{"compound": "GaTaF6", "space_group": "Fm-3m", "system": "electrons", "method": "HSE06 with spin–orbit coupling", "remark": "The electrons are so heavy that they may hop rather than move in bands, which the calculation assumes", "Seebeck coefficient α for a doping density of 1e+18/cm³ at 600 K [uV/K]": -811, "Seebeck coefficient α for a doping density of 1e+19/cm³ at 600 K [uV/K]": -613, "Seebeck coefficient α for a doping density of 1e+20/cm³ at 600 K [uV/K]": -414, "Seebeck coefficient α for a doping density of 1e+21/cm³ at 600 K [uV/K]": -214}
{"compound": "SrRh2(P2O7)2", "space_group": "P-1", "system": "electrons", "method": "HSE06 with spin–orbit coupling", "Seebeck coefficient α for a doping density of 1e+18/cm³ at 600 K [uV/K]": -721, "Seebeck coefficient α for a doping density of 1e+19/cm³ at 600 K [uV/K]": -523, "Seebeck coefficient α for a doping density of 1e+20/cm³ at 600 K [uV/K]": -327, "Seebeck coefficient α for a doping density of 1e+21/cm³ at 600 K [uV/K]": -142}
{"compound": "stillwellite-type BaBPO5", "system": "electron transport", "method": "r²SCAN with spin–orbit coupling", "Seebeck coefficient α for a doping density of 1e+18/cm³ at 600 K [uV/K]": -493, "Seebeck coefficient α for a doping density of 1e+19/cm³ at 600 K [uV/K]": -297, "Seebeck coefficient α for a doping density of 1e+20/cm³ at 600 K [uV/K]": -123}
{"compound": "hexagonal La2O2S", "system": "electron transport", "method": "r²SCAN with spin–orbit coupling", "Seebeck coefficient α for a doping density of 1e+18/cm³ at 600 K [uV/K]": -713, "Seebeck coefficient α for a doping density of 1e+19/cm³ at 600 K [uV/K]": -515, "Seebeck coefficient α for a doping density of 1e+20/cm³ at 600 K [uV/K]": -323, "Seebeck coefficient α for a doping density of 1e+21/cm³ at 600 K [uV/K]": -156}